DFT results

When interstitial Mo in FeSi-type RuSi (P213) (in the growth that favours it most, with chemical potentials relative to the elements of -0.06 eV for Mo) is calculated with r2SCAN with HSE06 band edges + a hydrogenic model with r2SCAN's band mass (remark: an unsure finite-size correction; a lower state may be missing; not checked against measurements), the defect formation energy at the valence band maximum (q = +1) is 6.79 eV and the defect formation energy at the valence band maximum (q = 0) is 7.52 eV. We ran HSE06 on the B interstitial in GeAsSe (Pnna, No. 52) (chemical potentials referenced to the elemental phases) (remark: a lower state may be missing; not checked against measurements) and found that its defect formation energy at the valence band maximum (q = +3) is 0.58 eV and its defect formation energy at the valence band maximum (q = -1) is 3.99 eV. We ran r2SCAN+rVV10 with HSE06 band edges + a hydrogenic model with r2SCAN's band mass on Ge substituting for In in zinc-blende indium(III) arsenide (dopant-favourable growth limit, (Δμ_Ge, Δμ_In) = (-0.04, -0.66) eV with respect to the elements) (remark: not checked against measurements) and found that its defect formation energy at the valence band maximum (q = 0) is 0.27 eV. We ran r2SCAN+rVV10 with HSE06 band edges + a polaron self-interaction correction on the P interstitial in ZnTe (zinc telluride) (F$\bar{4}$3m, No. 216) (at the chemical-potential limit giving the lowest formation energy, Δμ(P) = 0 eV (elemental reference)) (remark: a lower state may be missing; not checked against measurements) and found that its defect formation energy at the valence band maximum (q = 0) is 2.98 eV. We ran HSE06 on Ru substituting for Nb in ferroelectric LN (chemical potentials referenced to the elemental phases) (remark: a hybrid suits this metal reservoir poorly; not checked against measurements) and found that its defect formation energy at the valence band maximum (q = -1) is 9.96 eV, its defect formation energy at the valence band maximum (q = -2) is 13.37 eV and its defect formation energy at the valence band maximum (q = -3) is 17.43 eV. When Mo substituting for B in c-boron nitride (dopant-favourable growth limit, (Δμ_Mo, Δμ_B) = (0, -1.54) eV with respect to the elements) is calculated with r2SCAN with HSE06 band edges (remark: not converged with the cell's size; an unsure finite-size correction; not checked against measurements), the defect formation energy at the valence band maximum (q = +3) is 5.36 eV and the defect formation energy at the valence band maximum (q = +2) is 5.15 eV. We ran r2SCAN with HSE06 band edges on the Cl interstitial in tausonite (STO) (at the chemical-potential limit giving the lowest formation energy, Δμ(Cl) = -1.2 eV (elemental reference)) (remark: a lower state may be missing; the guest may have taken a host atom's site; not checked against measurements) and found that its defect formation energy at the valence band maximum (q = +1) is 3.38 eV, its defect formation energy at the valence band maximum (q = -1) is 7.21 eV and its ΔH$_f$ (E$_F$ = E$_{VBM}$ + E$_g$/2) is 5.04 eV. When C substituting for O in Pb$_2$ZrTiO$_6$ (PZT 50/50) (R3m, No. 160) (Wyckoff position 9b, surrounded by 1 zirconium, 1 titanium and 1 lead atoms at 2.19 Å on average, optimal growth conditions for forming this defect, carbon and oxygen chemical potentials of -0.09 and -2.49 eV relative to the pure elements) is calculated with r2SCAN with HSE06 band edges (remark: not checked against measurements), the defect formation energy at the valence band maximum (q = +5) is -5.73 eV, the defect formation energy at the valence band maximum (q = +4) is -4.21 eV, the defect formation energy at the valence band maximum (q = +3) is -1.14 eV, the defect formation energy at the valence band maximum (q = +2) is 1.04 eV, the defect formation energy at the valence band maximum (q = +1) is 3.13 eV and the defect formation energy at the valence band maximum (q = 0) is 5.34 eV. We ran r2SCAN+rVV10 with HSE06 band edges on the Al interstitial in γ-indium monoselenide (at the chemical-potential limit giving the lowest formation energy, Δμ(Al) = -0.72 eV (elemental reference)) (remark: a lower state may be missing; an unsure finite-size correction; not checked against measurements) and found that its defect formation energy at the valence band maximum (q = +3) is 0.81 eV. When the Li interstitial in monoclinic hafnia (at the chemical-potential limit giving the lowest formation energy, Δμ(Li) = -0.48 eV (elemental reference)) is calculated with r2SCAN with HSE06 band edges (remark: a lower state may be missing; not checked against measurements), the defect formation energy at the valence band maximum (q = +1) is -3.29 eV and the ΔH$_f$ (E$_F$ = E$_{VBM}$ + E$_g$/2) is -0.45 eV. When Ta substituting for Al in wurtzite aluminum nitride (P6$_3$mc, No. 186) (dopant-favourable growth limit, (Δμ_Ta, Δμ_Al) = (-0.38, -0.94) eV with respect to the elements) is calculated with r2SCAN with HSE06 band edges (remark: an unsure finite-size correction; not checked against measurements), the defect formation energy at the valence band maximum (q = -3) is 21.36 eV. We ran r2SCAN+rVV10 with HSE06 band edges on As on Sn's site in alpha-SnO (P4/nmm) (in the growth that favours it most, with chemical potentials relative to the elements of -0.2 eV for As and 0 eV for Sn) (remark: an unsure finite-size correction; not checked against measurements) and found that its defect formation energy at the valence band maximum (q = +1) is 1.82 eV and its ΔH$_f$ (E$_F$ = E$_{VBM}$ + E$_g$/2) is 1.96 eV. When the Cu interstitial in rhombohedral molybdenum disulphide (at the chemical-potential limit giving the lowest formation energy, Δμ(Cu) = 0 eV (elemental reference)) is calculated with r2SCAN+rVV10 with HSE06 band edges (remark: a lower state may be missing; not checked against measurements), the defect formation energy at the valence band maximum (q = +1) is 0.20 eV, the defect formation energy at the valence band maximum (q = -1) is 3.12 eV and the ΔH$_f$ (E$_F$ = E$_{VBM}$ + E$_g$/2) is 0.91 eV. When Al substituting for Hf in ordered Hf$_{0.5}$Zr$_{0.5}$O$_2$ (P$\bar{1}$, No. 2) (ordered alloy, under the most favorable growth conditions for the defect, Δμ_Al = -6.62 eV and Δμ_Hf = -9.21 eV relative to the elemental phases) is calculated with r2SCAN with HSE06 band edges + a polaron self-interaction correction (remark: not checked against measurements), the defect formation energy at the valence band maximum (q = 0) is 2.70 eV. We ran r2SCAN with HSE06 band edges on Ge substituting for Si in β-silicon nitride (dopant-favourable growth limit, (Δμ_Ge, Δμ_Si) = (0, -1.6) eV with respect to the elements) (remark: not checked against measurements) and found that its defect formation energy at the valence band maximum (q = 0) is 1.10 eV, its defect formation energy at the valence band maximum (q = -1) is 6.67 eV, its defect formation energy at the valence band maximum (q = -2) is 10.46 eV and its ΔH$_f$ (E$_F$ = E$_{VBM}$ + E$_g$/2) is 1.10 eV. We ran r2SCAN with HSE06 band edges on Mg on Al's site in α-Al2O3 (R-3c) (in the growth that favours it most, with chemical potentials relative to the elements of -5.14 eV for Mg and -6.62 eV for Al) (remark: not checked against measurements) and found that its defect formation energy at the valence band maximum (q = +1) is 2.59 eV, its defect formation energy at the valence band maximum (q = -1) is 3.68 eV and its ΔH$_f$ (E$_F$ = E$_{VBM}$ + E$_g$/2) is -0.38 eV. When B on Cd's site in zinc-blende CdS (F-43m) (in the growth that favours it most, with chemical potentials relative to the elements of -0.24 eV for B and -0.9 eV for Cd) is calculated with r2SCAN with HSE06 band edges + a hydrogenic model with r2SCAN's band mass (remark: not checked against measurements), the defect formation energy at the valence band maximum (q = 0) is 2.08 eV. We ran r2SCAN with HSE06 band edges on Pb substituting for Ga in ZnInGaO$_4$ (indium gallium zinc oxide) (R3m, No. 160) (dopant-favourable growth limit, (Δμ_Pb, Δμ_Ga) = (-1.39, -3.76) eV with respect to the elements) (remark: not checked against measurements) and found that its defect formation energy at the valence band maximum (q = +1) is -0.63 eV, its defect formation energy at the valence band maximum (q = -1) is 4.51 eV and its ΔH$_f$ (E$_F$ = E$_{VBM}$ + E$_g$/2) is 0.89 eV. We ran r2SCAN+rVV10 with HSE06 band edges on La substituting for Sb in rhombohedral antimony(III) telluride (dopant-favourable growth limit, (Δμ_La, Δμ_Sb) = (-4.46, 0) eV with respect to the elements) (remark: an unsure finite-size correction; not checked against measurements) and found that its defect formation energy at the valence band maximum (q = 0) is 0.82 eV and its ΔH$_f$ (E$_F$ = E$_{VBM}$ + E$_g$/2) is 0.82 eV. We ran r2SCAN with HSE06 band edges on H substituting for F in rhombohedral yttrium oxyfluoride (R$\bar{3}$m, No. 166) (dopant-favourable growth limit, (Δμ_H, Δμ_F) = (-0.75, -5.88) eV with respect to the elements) (remark: not checked against measurements) and found that its defect formation energy at the valence band maximum (q = +2) is -5.99 eV, its defect formation energy at the valence band maximum (q = 0) is 0.10 eV, its defect formation energy at the valence band maximum (q = -1) is 6.19 eV, its defect formation energy at the valence band maximum (q = -2) is 12.47 eV and its ΔH$_f$ (E$_F$ = E$_{VBM}$ + E$_g$/2) is 0.10 eV. We ran r2SCAN+rVV10 with HSE06 band edges on N substituting for Se in 2H-tungsten diselenide (P6$_3$/mmc, No. 194) (dopant-favourable growth limit, (Δμ_N, Δμ_Se) = (-1.03, -0.9) eV with respect to the elements) (remark: not checked against measurements) and found that its defect formation energy at the valence band maximum (q = 0) is 1.52 eV, its defect formation energy at the valence band maximum (q = -1) is 1.80 eV and its ΔH$_f$ (E$_F$ = E$_{VBM}$ + E$_g$/2) is 1.05 eV. When a substitutional Tl atom in c-silicon (dopant-favourable growth limit, (Δμ_Tl, Δμ_Si) = (0, 0) eV with respect to the elements) is calculated with r2SCAN with HSE06 band edges (remark: not checked against measurements), the defect formation energy at the valence band maximum (q = 0) is 2.45 eV, the defect formation energy at the valence band maximum (q = -1) is 2.74 eV and the ΔH$_f$ (E$_F$ = E$_{VBM}$ + E$_g$/2) is 2.17 eV. When Ge on As's site in zinc-blende AlAs (F-43m) (in the growth that favours it most, with chemical potentials relative to the elements of 0 eV for Ge and -1.25 eV for As) is calculated with r2SCAN with HSE06 band edges + a polaron self-interaction correction (remark: not checked against measurements), the defect formation energy at the valence band maximum (q = 0) is 0.99 eV. When Ru substituting for Zr in tetragonal zirconium dioxide (dopant-favourable growth limit, (Δμ_Ru, Δμ_Zr) = (0, -7.57) eV with respect to the elements) is calculated with r2SCAN with HSE06 band edges (remark: not checked against measurements), the defect formation energy at the valence band maximum (q = +4) is -5.08 eV, the defect formation energy at the valence band maximum (q = +3) is -3.37 eV, the defect formation energy at the valence band maximum (q = +2) is -2.41 eV, the defect formation energy at the valence band maximum (q = +1) is -0.89 eV, the defect formation energy at the valence band maximum (q = 0) is 1.68 eV and the defect formation energy at the valence band maximum (q = -1) is 4.93 eV.